When ScLaNa2SeS3 (Pm, #6) is calculated with GGA-PBEsol, the aggregate shear-wave velocity V_S is 2.752 km/s and the elastic Debye temperature θ_D is 319.7 K.
When FeCaSrBaO5 (Imm2, #44) is calculated with WC, the DOS near E_F (about ±0.4 eV) is 0.335 states/eV per atom and the spin polarisation of the electronic states near the Fermi level is -79.57 %.
We ran PET-OMat-S (machine-learned potential) on Ti2N (dititanium nitride) (P-31m, #162) (remark: without LO-TO splitting) and found that its ω_max(Γ) is 558 1/cm.
We ran r²SCAN on OsLiCsO4 (I-4, #82) (remark: doubtful) and found that its hole eff. mass (directional harmonic avg.) is 8.454 m_0.
When CdPbSSe (P3m1, #156) is calculated with PET-OMAD-S (machine-learned potential), the lowest zone-centre optic mode frequency (negative when imaginary) is 41.85 1/cm.
When GaAlLu6N2 (Fm-3m, #225) is calculated with PET-OMat-S (machine-learned potential), the polycrystalline shear modulus in the Voigt-Reuss-Hill approximation is 72.37 GPa, the Hill-averaged Young's modulus is 173.2 GPa, the second-order elastic constant C11 is 194.9 GPa, the second-order elastic constant C12 is 45.09 GPa, the second-order elastic constant C44 is 70.71 GPa and the Poisson's ratio (Hill) is 0.196.
When BiAl2NaO6 (R3, #146) is calculated with r2SCAN+D3(BJ)-ATM (remark: doubtful), the hole eff. mass (directional harmonic avg.) is 2.913 m_0.
We ran r²SCAN on WLuO4 (P2/c, #13) and found that its min. O–1NN distance is 1.852 angstrom and its longest center-to-vertex distance in the O coordination polyhedron is 2.414 angstrom.
When SnPtO4 (I41md) is calculated with HSE, the calculated band-gap energy is 2.67 eV.
We ran N12 on TiCrSi3C5 (P3m1, #156) (+1% isotropic strain within the (0001) plane) and found that its highest spin moment of any atom is 1.903 μ_B, its strain energy is 2.883 meV/atom and its average in-plane stress (σ_xx + σ_yy)/2 (tensile > 0) is 4.336 GPa.
When VMo4ZrN6 (R3, #146) (at the lattice parameters of ZrNb4VN6) is calculated with GGA-PBEsol, the phonon-limited basal-plane resistivity at 300 K is 34.51 uOhm cm, the c-axis ρ_e-ph at 300 K is 386.9 uOhm cm, the dimensionless electron–phonon coupling λ_el-ph is 0.619 and the electron mean free path (EMFP) at 300 K is 2.960 nm.
We ran HSE on BiRh2Mn2Sb (P-4m2, #115) and found that its atomic volume is 19.9 Å³/atom.
We ran HSE on CaSnN2 (I-42d) (remark: doubtful: the cell is unstable against strain in DFT) and found that its bulk modulus B_0 is 90 GPa.
When ZnHg2CdS4 (Cm, #8) (ε_[100] = -1%, uniaxial) is calculated with PET-OMat-S (machine-learned potential) (remark: without LO-TO splitting), the ω_max(Γ) is 296 1/cm.
We ran r²SCAN on In4S4TeSe (Imm2, #44) (+1.5% [010]/[001] shear strain) and found that its strain energy is 0.307 meV/atom and its shear component of the stress tensor is 0.207 GPa.
When Ga4Na (I4/mmm, #139) is calculated with r²SCAN, the DOS near E_F (about ±0.2 eV) is 0.190 states/eV per atom, the intraband plasma frequency ω_p (isotropic average) is 5.563 eV, the ħω_p,ab is 6.515 eV, the c-axis Drude plasma frequency is 2.820 eV, the orientation-averaged ρλ product is 18.91 10⁻¹⁶ Ω m² and the bulk resistivity × MFP, basal plane is 13.94 10⁻¹⁶ Ω m².
When HfTi2SiO8 (Cmm2) (at 4.5 GPa) is calculated with GGA-PBEsol, the lowest zone-centre optic mode frequency (negative when imaginary) is -140.9 1/cm.
When La2Al2Se3S (Pm) is calculated with HISS (remark: doubtful: the cell and its end members may not have kept one structure), the energy of mixing ΔE_mix (reference states: LaAlSe2 and LaAlS2, both in space group Pmn21) is 10.68 meV/atom.
We ran HSE on Ti2TaMoNb2C6 (C2) and found that its calculated band-gap energy is 0.00 eV.
When RuNbAs (F-43m, #216) is calculated with r2SCANh, the calculated band-gap energy is 1.08 eV.
When Pt3Se4Te2 (P3m1) (+1.6% uniaxial strain along [11-20], other dimensions held) is calculated with rVV10 (remark: without LO-TO splitting), the ω_max(Γ) is 194 1/cm.
We ran optB88-vdW on Pb2TeBr2 (C2/m, #12) and found that its atomic volume is 36.5 Å³/atom.
We ran r²SCAN on MgPb3Se2Te2 (R3m, #160) (+2% biaxial (10-10) strain at constant perpendicular cell length) and found that its strain energy is 6.540 meV/atom and its average in-plane stress (σ_xx + σ_yy)/2 (tensile > 0) is 1.520 GPa.
When Ti4PbGe (P-6m2) is calculated with RPA@r2SCAN, the energy of mixing ΔE_mix (reference states: Ti2Ge and Ti2Pb, both in space group P63/mmc) is 60.39 meV/atom.
We ran r²SCAN on Sn2Sc6O (Fm-3m, #225) (remark: without LO-TO splitting) and found that its ω_max(Γ) is 387 1/cm.
We ran GGA-PBEsol on V2TiCN2 (Cm, #8) (remark: without LO-TO splitting) and found that its ω_max(Γ) is 660 1/cm.
We ran HSE on VWC2 (P31m, #157) and found that its calculated band-gap energy is 0.00 eV.
When BSF (Amm2, #38) is calculated with HSE06+D3 (remark: doubtful: two programs disagree under rVV10), the b is 6.668 angstrom and the unit-cell edge length c is 5.569 angstrom.
We ran HSE on BaTiF6 (Cmme) (on the lattice of BaZrF6) (remark: without LO-TO splitting) and found that its ω_max(Γ) is 552 1/cm.
When ZrZnGa (C2/m) (on the lattice of ZrAuGa) is calculated with r2SCAN+D3(BJ)-ATM, the DOS near E_F (about ±0.2 eV) is 0.336 states/eV per atom.
When TiNaRbO3 (Cmcm, #63) is calculated with HSE, the atomic volume is 15.0 Å³/atom.
We ran GGA-PBEsol on Nb2Cd3O8 (C2/m, #12) and found that its lowest zone-centre optic mode frequency (negative when imaginary) is 53.13 1/cm, its orientationally averaged electronic relative permittivity ε_r,∞ is 4.297 and its long-wavelength index of refraction (isotropic average) is 2.073.